DFT results

Zr6N5 (C2/m); DFT-PBEsol; Debye characteristic temperature from elastic data 594.2 K